thermal ALD cycle TiI₄ → purge → SiHCl₃ → purge → H₂ → purge for Ti₅Si₃ on the Si/Ti-terminated (0001) surface of Ti₅Si₃, doses: 10 Pa for 2 s then 100 Pa for 10 s then 100 Pa for 10 s, with 5 s purges by a mean-field microkinetic model on r2SCAN+rVV10//rev-vdW-DF2 (worse than guessing on published processes) (remark: this model missed its lab check; some by-products' volatility is assumed; no growth of Ti5Si3, with solid TiCl3 favoured; that may be false, as this functional puts deposition too far uphill) => net Si growth per cycle (100 °C) 0.00 atoms/nm², net Ti growth per cycle (100 °C) 0.00 atoms/nm²
thermal ALD of TiSi films on a (210)-oriented, Si-terminated TiSi substrate (b < c < a) by successive exposures to Ti(C₆H₆)₂ and SiH₄, doses: 10 Pa for 2 s then 100 Pa for 10 s, with 5 s purges by a mean-field microkinetic model on RPBE//rev-vdW-DF2 (worse than guessing on published processes) (remark: this model missed its lab check; the model has no sink for the precursor's carbon, so any that stays limits growth; no growth of TiSi; that may be false, as this functional puts deposition too far uphill) => net Si growth per cycle (400 °C) 0.00 atoms/nm², net Ti growth per cycle (400 °C) 0.00 atoms/nm²